When Rh₂MoO₆ (P4₂/mnm) is calculated with DFT (r2SCAN), the near-Fermi-level density of states (DOS, window half-width ≈ 0.4 eV) is 0.333 states/eV per atom. When Nb2VCr (C2) is calculated with DFT (PBEsol), the near-Fermi-level density of states (DOS, window half-width ≈ 0.4 eV) is 1.128 states/eV per atom, the Hill shear modulus is 36.23 GPa, the modulus of elasticity (Hill average) is 102.5 GPa, the energy relative to the composition-weighted average of V₃Cr and Nb₃Cr in their Immm forms is 31.54 meV atom⁻¹, the Poisson's ratio from the Hill-averaged bulk and shear moduli is 0.414 and the polycrystalline longitudinal sound velocity is 5.543 km s⁻¹. When Sr2PdSn3 (Fmmm) is calculated with hybrid DFT (HSE06), the near-Fermi-level density of states (DOS, window half-width ≈ 0.4 eV) is 0.375 states/eV per atom, the Hill shear modulus is 23.16 GPa, the modulus of elasticity (Hill average) is 59.07 GPa and the Poisson's ratio from the Hill-averaged bulk and shear moduli is 0.276. We ran HISS on Ir substituting for Pt in fluorite-type PtSn2 (Fm-3m) (1 in 8) (remark: doubtful) and found that its near-Fermi-level density of states (DOS, window half-width ≈ 0.4 eV) is 0.222 states/eV per atom. When a neutral Zr vacancy (site 3 of 3) in Zr3Ta3Al2C4 (P3m1) (36-atom cell) is calculated with r²SCAN+SOC, the near-Fermi-level density of states (DOS, window half-width ≈ 0.4 eV) is 0.298 states/eV per atom. We ran DFT-LDA on a Fe substitutional on Co (FeCo) in PuCo₂ (Fd-3m) (1/16 substitution) (remark: doubtful) and found that its near-Fermi-level density of states (DOS, window half-width ≈ 0.4 eV) is 2.315 states/eV per atom, its spin polarisation near the Fermi level is 68.79 %, its total magnetic moment per cell is 26.18 Bohr magnetons and its maximum local spin moment is 4.353 Bohr magnetons. When a Mo substitutional on Ta (Mo_Ta) (site 3 of 3) in VTa₃NbC₅ (R3m) (dopant: Mo, 16.7%) is calculated with DFT-LDA, the near-Fermi-level density of states (DOS, window half-width ≈ 0.4 eV) is 0.419 states/eV per atom. When neutral Al on the Ta site (AlTa) (site 3 of 3) in Ta₃CrAl₂C₂ (P3m1) (32-atom supercell) is calculated with DFT (PBEsol), the near-Fermi-level density of states (DOS, window half-width ≈ 0.4 eV) is 0.448 states/eV per atom. We ran mBEEF on a neutral N interstitial (Nᵢ) in ZrTiTe₄ (P2/m) (48-atom supercell) and found that its near-Fermi-level density of states (DOS, window half-width ≈ 0.4 eV) is 0.306 states/eV per atom. When a Si substitutional on Al (SiAl) in Ta₃Ru₄Al (P4/mmm) (1/4 substitution) is calculated with DFT (r2SCAN), the near-Fermi-level density of states (DOS, window half-width ≈ 0.4 eV) is 0.510 states/eV per atom. When neutral Pd on the Bi site (PdBi) in Bi₂Pd (Fm-3m) (24-atom supercell) is calculated with DFT (r2SCAN), the near-Fermi-level density of states (DOS, window half-width ≈ 0.4 eV) is 0.458 states/eV per atom. We ran DFT-LDA on Cd substituting for Ti in L12 TiPt3 (Pm-3m) (1 in 8) (remark: doubtful) and found that its near-Fermi-level density of states (DOS, window half-width ≈ 0.4 eV) is 0.475 states/eV per atom.